Computed values

We ran LAK on r2SCAN geometries on SiC (polytype 3C, space group F-43m, dopant P, C-site dopant occupancy 3.12%, concentration 1.5×10²¹ cm⁻³) (periodic dopants in the neutral charge state, lattice vectors of the r2SCAN-relaxed undoped host, spin-orbit effects omitted) (remark: not checked against measurements) and found that its dopant scattering potential for electrons (rms matrix element times cell volume, between states 1.44 Å⁻¹ apart and 0.00 eV from the band edge) is 76 eV Å³. We ran DFT (r2SCAN) on an In atom (neighbours O at 2.10, 2.12, 2.20, 2.35, 2.37 and 2.39 Å; nearest metal Zn at 3.06 Å; 5.04 Å from the defect) at interstitial H (charge 0; as H on metal; nearest metals Zn at 1.7 Å, Zn at 1.8 Å, Ga at 2.9 Å, In at 3.0 Å and Zn at 3.1 Å) in amorphous In-Ga-Zn oxide (In:Ga:Zn = 5:1:6) (remark: a learned potential made the glass; the structure isn't a minimum in HSE06; this method's Ga and In couplings were 30 to 70% too small in two measured radicals; the isotropic part lacks core polarization; this form is never the stable one in HSE06) and found that its isotropic ¹¹⁵In hyperfine coupling is -53.2 MHz, its principal ¹¹⁵In hyperfine value (smallest in size) is -51.9 MHz, its principal ¹¹⁵In hyperfine value (middle in size) is -53.6 MHz and its principal ¹¹⁵In hyperfine value (largest in size) is -54.2 MHz.